Calculated properties

Calculations on an In atom (with a share of the trapped electrons; neighbours O at 2.07, 2.19, 2.37, 2.37 and 2.46 Å; nearest metal Zn at 2.71 Å; 2.0 Å from the defect) at an O vacancy (charge 0; the missing O was bonded to 1 In and 3 Zn; nearest metals Zn at 1.7 Å, Zn at 1.9 Å, In at 2.0 Å, Zn at 2.5 Å and Ga at 3.5 Å) in glassy InGaZnO4 with LAK ΔSCF on r2SCAN geometries (remark: not checked against measurements; a learned potential made the glass; it may ionize in a larger cell) yield an In 3d core-level binding energy shift relative to the In average in the defect-free film of -0.77 eV.